Formula	Symmetry	Case	Functional	Remark	Greatest distance moved by any host atom [Å]
W3MoS8	P-6m2	neutral Cu interstitial, 48-atom cell	PBE+D3(BJ)	-	0.235
Cu3Sn	P63/mmc	neutral N interstitial, 24-atom cell	GGA-PBEsol	-	0.277
diamond (carbon)	-	F_i^×, calculated in a cell of 54 atoms	r²SCAN	-	0.503
GeSiCSn	#156	Sn_i^×, calculated in a cell of 36 atoms	GGA-PBE	-	2.029
MgMnO3 ilmenite	-	Mn_i^×, calculated in a cell of 40 atoms	GGA-PBEsol	-	0.190
InAlO3	#194	In_i^×, calculated in a cell of 30 atoms	GGA-PBEsol	-	1.186
magnesium sulfide	#186	Mg_i^×, calculated in a cell of 64 atoms	r²SCAN	-	0.261
galena (lead(II) sulfide)	-	S_i^×, calculated in a cell of 32 atoms	GGA-PBEsol	-	0.958
diiron boride	#140	H_i^×, calculated in a cell of 24 atoms	GGA-PBEsol	-	0.082
NbW2MoSe8	Pmm2	neutral Nb interstitial, 24-atom cell	r2SCAN+rVV10	doubtful: the cells may differ in a second way, such as a distortion that only some of them made, so their differences needn't come from the stated change	1.005
BaSrTi2O6	R3m	neutral Ba interstitial, 30-atom cell	GGA-PBE	-	1.417
face-centered cubic hafnium	-	H_i^×, calculated in a cell of 27 atoms	GGA-PBEsol	-	0.028
NaBiSn2O6	#146	H_i^×, calculated in a cell of 30 atoms	GGA-PBEsol	-	0.579
LiCaSb	P4/nmm	neutral Ca interstitial, under +1% of biaxial strain in the (001) plane (on the ordered crystal's own axes), 24-atom cell	GGA-PBEsol	-	3.230
Al4SbPAs2	#6	As_i^×, calculated in a cell of 32 atoms	GGA-PBEsol	-	1.058
GeSi5N8	#6	Si_i^×, calculated in a cell of 28 atoms	GGA-PBE	-	2.626
ThPt2Si2	#129	Si_i^×, calculated in a cell of 30 atoms	r²SCAN	-	0.895
silver	-	Ag_i^×, calculated in a cell of 27 atoms	GGA-PBE	-	0.406
monoclinic zirconium dioxide	-	H_i^×, calculated in a cell of 24 atoms	GGA-PBE	-	0.305
2H-WSe2	P63/mmc	neutral H interstitial, 24-atom cell	PBE+D3(BJ)	-	0.087
B3 aluminum phosphide	-	Al_i^×, calculated in a cell of 32 atoms	GGA-PBEsol	-	0.104
Bi2Sb2S3Te3	Cm	neutral Sb vacancy (3-fold site), 30-atom cell	PBE+D3(BJ)	-	0.826
HfPtSe4	P-3m1	neutral Cu interstitial, 24-atom cell	rev-vdW-DF2	-	0.234
Ba2SrHfTi2O9	#156	Sr_i^×, calculated in a cell of 30 atoms	GGA-PBE	-	1.161